compound  functional  remark  Schottky barrier to the conduction band [eV]  Schottky barrier to the valence band [eV]
Im-3m V(100) on Fm-3m NaBr(100)  r²SCAN+rVV10 with HSE06 band edges  this method failed a lab check: a barrier's change between two metals on one substrate  0.655  4.68
ML InSe supported on graphite  r²SCAN+rVV10 with HSE06 band edges  this method failed a lab check: a barrier's change between two contacts, against spectra  0.391  2.02
Fm-3m Al(100) on Fm-3m LaN(100)  r²SCAN+rVV10 with HSE06 band edges  this method failed a lab check: a barrier's change between two metals on one substrate  -0.395  1.04
fcc Al (100) contact to cubic KCl (100)  r²SCAN+rVV10 with HSE06 band edges  this method failed a lab check: a barrier's change between two metals on one substrate  3.04  3.55